DFT results

Q: What does r²SCAN give for hole self-trapping in Dy$_{3}$CuGeSe$_{7}$ [P6$_{3}$]?
A: The level above valence band is 0.24 eV and the distortion energy is 0.24 eV.